Simulation summary

| formula | system | functional | activation energy Ea (reference: reactants adsorbed separately) [eV] |
|---|---|---|---|
| reaction Rh(cod)(Cp)* + O* → Rh(cyclo[CCHCHCHCH])(cod)* + OH* on Rh(111) | cod: 1,5-cyclooctadiene | RPBE//rev-vdW-DF2 | 1.22 |